First-principles data

crystal & symmetry & system & measured & method & remark & result \\
\hline
orthorhombic MoO$_3$(100)/rhombohedral YOF(0001) heterostructure & - & - & - & r2SCAN+rVV10 with HSE06 band edges & - & barrier height for holes going from MoO$_3$ to YOF -2.01 eV; barrier height for electrons going from YOF to MoO$_3$ -5.47 eV \\
HfO$_2$ with a Pt$_3$W overlayer & - & - & - & r2SCAN meta-GGA & a learned potential made the glass & Φ$_m$ of the separated electrode 4.972 eV; work per unit area to separate the interface without relaxation 1.855 J m-2 \\
cubic ScPd$_3$(110) on a cubic CdS(110) substrate & - & - & - & r2SCAN+rVV10 with HSE06 band edges & this method failed a lab check: a barrier's change between two metals on one substrate & n-SBH 0.56 eV; p-SBH 1.55 eV \\
BeSe & F$\bar{4}$3m, cubic & - & band gap = 4.3 eV (adamantine, 300 K) & dielectric-dependent hybrid r2SCAN & - & computed bandgap including spin-orbit coupling 3.93 eV \\
crystalline W3Ir on amorphous HfO2 & - & - & - & r2SCAN with HSE06 band edges & a learned potential made the glass; doubtful & p-SBH 3.671 eV \\
HfSiO$_4$–Si interface & - & - & - & r2SCAN with hybrid band edges & a learned potential made the glass; this method failed its lab check & barrier height for electrons going from Si to HfSiO$_4$ 2.075 eV; barrier height for holes going from Si to HfSiO$_4$ 4.368 eV \\
R-3m KNdS2(10-14) on I-42d CdSnAs2(110) & - & - & - & r2SCAN+rVV10 with HSE06 band edges & 4f levels left out & barrier height for holes going from KNdS$_2$ to CdSnAs$_2$ -1.24 eV; barrier height for electrons going from CdSnAs$_2$ to KNdS$_2$ 1.64 eV \\
TiTe$_2$/ML HfSe$_2$ contact & - & - & - & r2SCAN+rVV10 with HSE06 band edges & this method failed a lab check: a barrier's change between two contacts, against spectra & n-SBH 0.313 eV; p-SBH 0.823 eV \\
Zn(10$\bar{1}$0)/ML arsenene contact & - & - & - & r2SCAN+rVV10 & - & vacuum-level shift ΔE$_{vac}$ upon sheet adsorption -0.041 eV \\
VPd3 on Si(111) & - & - & - & r2SCAN meta-GGA & - & interfacial energy per unit area (γ$_{int}$) -0.78 J m-2 \\
Fe in place of Al or Ga at the interface of Al0.25Ga0.75As on GaAs(001) & - & 1.56×10¹⁴ per cm² & - & HSE06 hybrid DFT & - & E$_{rel}$ (Ga site, GaAs interior, main interface site = 0) 0.01 eV; impurity energy on the Ga sublattice in the first atomic plane of GaAs, referenced to the principal interfacial site 0.01 eV; energy change on moving the impurity from the main interface site to the Ga site in the second atomic layer of Al$_{0.25}$Ga$_{0.75}$As 0.00 eV; E$_{rel}$ (Ga site, Al$_{0.25}$Ga$_{0.75}$As interior, main interface site = 0) 0.01 eV \\
cubic CdS(110)/tetragonal CdSnP$_2$(110) stack & - & - & - & r2SCAN+rVV10 & - & interface separation work (W$_{sep}$) 1.32 J m-2; minimum film–substrate interatomic distance 2.49 Å; dipole at the interface 0.11 eV \\